## MoO₂Br₂* → MoO₂Br* + Br* on Mo(321) already carrying 5.4 × 10¹⁴ Al adatoms/cm², 1.11 nm² surface supercell
harmonic transition-state theory on RPBE//rev-vdW-DF2 results
remark: it may split as it lands; may be too fast, as any rise to the separated fragments isn't counted
log10 of the forward rate constant in s⁻¹ (200 °C): 8.1
log10 of the forward rate constant in s⁻¹ (300 °C): 8.9
log10 of the forward rate constant in s⁻¹ (400 °C): 9.5

## surface decomposition of CH₂NH₂* to CHNH₂* + H* on the Al termination of NiAl(100)
harmonic transition-state theory on RPBE//rev-vdW-DF2 results
log10 of the forward rate constant in s⁻¹ (200 °C): -0.6
log10 of the forward rate constant in s⁻¹ (300 °C): 1.9
log10 of the forward rate constant in s⁻¹ (400 °C): 3.7
log10 of the backward rate constant in s⁻¹ (300 °C, per site at unit coverages): 3.7

## SiH₃Cl(ads) → SiH₃(ads) + Cl(ads) over F-precovered (12.3 per nm²) Ru/Si-terminated RuSi(110) of the CsCl type, 0.97 nm² surface supercell
harmonic transition-state theory on r2SCAN+rVV10//rev-vdW-DF2 results
remark: the same calculation in rev-vdW-DF2 missed its lab check on clean surfaces' barriers; the surface itself rearranges; the layer rearranges into a lower form than its reference; an adsorbed state may be short-lived; it may split as it lands; the layer has a lower arrangement that the search missed; the barrier may be far too high, as the path may not begin at the reactant's lowest pose; counts from the reactant's rearranged layer; the top may be too high, as its layer is in a higher form than the reactant's; may include a further rebuilding of the surface; only an estimate, as no saddle converged
log10 of the forward rate constant in s⁻¹ (200 °C): -6.2
log10 of the forward rate constant in s⁻¹ (300 °C): -3.1
log10 of the forward rate constant in s⁻¹ (400 °C): -1.0

## decomposition of surface-bound NbCl₅ to surface-bound NbCl₄ and Cl on Si-terminated NbSi₂(101̄2) bearing an Cl precoverage of 7.8 per nm², 1.53 nm² surface supercell
harmonic transition-state theory on r2SCAN+rVV10//rev-vdW-DF2 results
remark: the same calculation in rev-vdW-DF2 missed its lab check on clean surfaces' barriers; the surface itself rearranges; the layer has a lower arrangement that the search missed; the saddle has no imaginary mode on a rigid slab; the layer rearranges into a higher form than its reference, and a lower one may exist; may be too fast, as any rise to the separated fragments isn't counted
log10 of the forward rate constant in s⁻¹ (200 °C): -16.8
log10 of the forward rate constant in s⁻¹ (300 °C): -12.1
log10 of the forward rate constant in s⁻¹ (400 °C): -8.9

## the reaction TiI4* + SiCl3* → TiI3* + SiCl3I* on Si/Ti-terminated Ti5Si3(0001)
harmonic transition-state theory on rev-vdW-DF2 results
remark: this method missed its lab check on barriers; the program warned about an electronic state; the barrier may be too low, as DFT didn't follow the whole path
log10 of the forward rate constant in s⁻¹ (200 °C, per site at unit coverages): -4.3
log10 of the forward rate constant in s⁻¹ (300 °C, per site at unit coverages): -1.4
log10 of the forward rate constant in s⁻¹ (400 °C, per site at unit coverages): 0.7
log10 of the backward rate constant in s⁻¹ (300 °C, per site at unit coverages): 0.4

## HCOOH* dissociation to CHOH* and O* on Ir(111) with 1.9 preadsorbed methylcyclopentadienyl groups per nm², 1.61 nm² surface supercell
harmonic transition-state theory on RPBE//rev-vdW-DF2 results
remark: the reactant is unbound in this method, so this means little
log10 of the forward rate constant in s⁻¹ (200 °C): 2.1
log10 of the forward rate constant in s⁻¹ (300 °C): 3.8
log10 of the forward rate constant in s⁻¹ (400 °C): 5.0

## reaction Ru(CH2CHCHCH2)(PhEt)* → Ru(CH2CHCHCH)(PhEt)* + H* on Ru(0001) precovered with 1.3 PhEt per nm², 1.59 nm² cell, PhEt: ethylbenzene
harmonic transition-state theory on rev-vdW-DF2 results
remark: this method missed its lab check on clean surfaces' barriers; an adsorbate's ring lies on the surface, and has nearly left its metal; may be too fast, as any rise to the separated fragments isn't counted
log10 of the forward rate constant in s⁻¹ (200 °C): 10.6
log10 of the forward rate constant in s⁻¹ (300 °C): 10.9
log10 of the forward rate constant in s⁻¹ (400 °C): 11.1

## reaction NH₃(a) + Cl(a) → NH₂(a) + HCl(a) on Al-terminated (110) D0₂₃-ZrAl₃
harmonic transition-state theory on rev-vdW-DF2 results
remark: this method missed its lab check on barriers
log10 of the forward rate constant in s⁻¹ (200 °C, per site at unit coverages): -2.8
log10 of the forward rate constant in s⁻¹ (300 °C, per site at unit coverages): -0.2
log10 of the forward rate constant in s⁻¹ (400 °C, per site at unit coverages): 1.6
log10 of the backward rate constant in s⁻¹ (300 °C, per site at unit coverages): 7.0

## the reaction Rh(acac)(CO)2* → Rh(CO)2* + acac* on Rh(111) precovered with 11.4 Al per nm², 1.57 nm² cell, acac: acetylacetonate
harmonic transition-state theory on RPBE//rev-vdW-DF2 results
remark: the surface itself rearranges; a bond is so stretched that an adsorbate may be little more than its pieces; it may split as it lands; the layer has a lower arrangement that the search missed; the barrier may be far too high, as the path may not begin at the reactant's lowest pose; the layer rearranges into a higher form than its reference, and a lower one may exist; the search may have missed a lower arrangement of the layer; may be too fast, as any rise to the separated fragments isn't counted
log10 of the forward rate constant in s⁻¹ (200 °C): 7.1
log10 of the forward rate constant in s⁻¹ (300 °C): 8.1
log10 of the forward rate constant in s⁻¹ (400 °C): 8.8

## hydrogen loss from adsorbed SiH₃Cl (SiH₃Cl* → SiH₂Cl* + H*) on the Si-terminated C54-TiSi₂(111) slab carrying 3.7 preadsorbed N(CH₃)₂/nm², 1.36 nm² surface supercell
harmonic transition-state theory on rev-vdW-DF2 results
remark: this method missed its lab check on clean surfaces' barriers; an adsorbed state may be short-lived; it may split as it lands; no saddle, as the path falls straight to the products
log10 of the forward rate constant in s⁻¹ (200 °C): 9.9
log10 of the forward rate constant in s⁻¹ (300 °C): 10.0
log10 of the forward rate constant in s⁻¹ (400 °C): 10.1

## the reaction Cu(P(CH3)3)(acac)* → Cu(CH3C(O)CHC(CH2)O)(P(CH3)3)* + H* on Al-terminated θ-CuAl2(001) precovered with 1.6 acac per nm², 1.83 nm² cell, acac: acetylacetonate
harmonic transition-state theory on optB88-vdW//rev-vdW-DF2 results
remark: the same calculation in rev-vdW-DF2 missed its lab check on clean surfaces' barriers; the surface itself rearranges; an adsorbed state may be short-lived; it may split as it lands; may be too fast, as any rise to the separated fragments isn't counted
log10 of the forward rate constant in s⁻¹ (200 °C): -3.5
log10 of the forward rate constant in s⁻¹ (300 °C): -0.6
log10 of the forward rate constant in s⁻¹ (400 °C): 1.4

## loss of one H atom from adsorbed C₂H₄ to the Al/Ru-terminated RuAl(110) surface, leaving CH₂CH* and H*
harmonic transition-state theory on optB88-vdW//rev-vdW-DF2 results
remark: the same calculation in rev-vdW-DF2 missed its lab check on barriers
log10 of the forward rate constant in s⁻¹ (200 °C): 10.7
log10 of the forward rate constant in s⁻¹ (300 °C): 11.1
log10 of the forward rate constant in s⁻¹ (400 °C): 11.4
log10 of the backward rate constant in s⁻¹ (300 °C, per site at unit coverages): 9.1
log10 of the reaction probability per collision from the gas (300 °C): 0.0

## loss of one F atom from adsorbed SiF₂I₂ to the Co/Si-terminated CoSi₂(110) surface, leaving SiFI₂* and F*
harmonic transition-state theory on RPBE//rev-vdW-DF2 results
remark: the path may rise further; only an estimate, as no saddle converged; the reactant is unbound in this method, so this means little
log10 of the forward rate constant in s⁻¹ (200 °C): 11.0
log10 of the forward rate constant in s⁻¹ (300 °C): 11.2
log10 of the forward rate constant in s⁻¹ (400 °C): 11.3

## elementary step HfH(NH₂)F* → HfHF* + NH₂* on HfN(100) with mixed Hf/N termination
harmonic transition-state theory on RPBE//rev-vdW-DF2 results
log10 of the forward rate constant in s⁻¹ (200 °C): 0.6
log10 of the forward rate constant in s⁻¹ (300 °C): 2.8
log10 of the forward rate constant in s⁻¹ (400 °C): 4.3
log10 of the backward rate constant in s⁻¹ (300 °C, per site at unit coverages): 9.8

## elementary step SiH₃Cl* → SiH₂Cl* + H* on the Si termination of tetragonal WSi₂(112) at 12.9 nm⁻² O precoverage, 1.24 nm² surface supercell
harmonic transition-state theory on rev-vdW-DF2 results
remark: this method missed its lab check on clean surfaces' barriers; the surface itself rearranges; it may split as it lands; may include a further rebuilding of the surface
log10 of the forward rate constant in s⁻¹ (200 °C): -0.5
log10 of the forward rate constant in s⁻¹ (300 °C): 1.7
log10 of the forward rate constant in s⁻¹ (400 °C): 3.3

## reaction Ni(CH2CHCH2)(Cp)* → Ni(cyclo[CCHCHCHCH])(CH2CHCH2)* + H* on Ni/Si-terminated NiSi(111) precovered with 1.9 (Cp) per nm², 1.54 nm² surface supercell
harmonic transition-state theory on RPBE//rev-vdW-DF2 results
remark: may be too fast, as any rise to the separated fragments isn't counted
log10 of the forward rate constant in s⁻¹ (200 °C): 1.1
log10 of the forward rate constant in s⁻¹ (300 °C): 3.3
log10 of the forward rate constant in s⁻¹ (400 °C): 4.9
log10 of the reaction probability per collision from the gas (300 °C, if the layer doesn't block it): -14.2